Simulation summary

r2SCAN+rVV10, under hydrostatic pressure gives Ba₄Mo₉S₂₂ (space group P1̄, triclinic) a bulk modulus from hydrostatic compression of 40 GPa.

rev-vdW-DF2 predicts that samarium oxybromide (space group P4/nmm, tetragonal) (remark: 4f moments left out) has a net magnetization of 0.00 μB/atom.

PBE predicts that LiB₂H₇ (space group C2, monoclinic) has an E_form of -0.19 eV per atom.

r2SCAN+U gives Mn₂O₃(OH) (space group Pmc2₁, orthorhombic) a largest altermagnetic band splitting of 0.05 eV, an average altermagnetic spin splitting of 0.010 eV and an energy of the lowest non-altermagnetic order relative to the lowest altermagnetic order of 0.0 meV per magnetic atom.

r2SCAN+U+rVV10 gives LiCr₃O₈ (space group Pnnm, orthorhombic) a cell volume per atom of 11.3 A^3/atom.

r2SCAN gives MnFe₃ (space group P4/mmm, tetragonal) a net magnetization of 1.25 μB/atom.

PBE gives Fe₇Pt (space group Im3̄m, cubic) a calculated density of 9.78 g/cm3, a signed distance to the hull of all other phases (positive above) of 23 meV atom⁻¹, a crystal binding energy relative to isolated atoms of 5.03 eV per atom and a Fermi-level density of states of 0.49 per eV per atom.

r2SCAN predicts that Zn₃H₂Cl₄ (space group C222, orthorhombic) has a cell volume per atom of 21.9 A^3/atom.